Formula & Space group & Method & Result \\
\hline
Sr₆As₃O₂ & I4/mmm, no. 139 & r2SCAN+rVV10 & 4d-projected local density of states at the Fermi level per eV per strontium atom 0.15; 4s-projected local density of states at the Fermi level per eV per arsenic atom 0.002; 4p-projected local density of states at the Fermi level per eV per arsenic atom 1.43; 2p-projected local density of states at the Fermi level per eV per oxygen atom 0.090 \\
ThAu₂Ge₂ & I4/mmm, no. 139 & r2SCAN meta-GGA & 6d-projected local density of states at the Fermi level per eV per thorium atom 0.35; 5f-projected local density of states at the Fermi level per eV per thorium atom 0.42; 5d-projected local density of states at the Fermi level per eV per gold atom 0.064; 4s-projected local density of states at the Fermi level per eV per germanium atom 0.042; 4p-projected local density of states at the Fermi level per eV per germanium atom 0.17 \\
NiAl & C2/m & r2SCAN meta-GGA & 3d-projected local density of states at the Fermi level per eV per nickel atom 0.41; 3p-projected local density of states at the Fermi level per eV per aluminum atom 0.23 \\
SrFe₂Ge₂ & C2/m, no. 12 & r2SCAN meta-GGA & 4d-projected local density of states at the Fermi level per eV per strontium atom 0.17; 3d-projected local density of states at the Fermi level per eV per iron atom 0.63; 4s-projected local density of states at the Fermi level per eV per germanium atom 0.014; 4p-projected local density of states at the Fermi level per eV per germanium atom 0.17 \\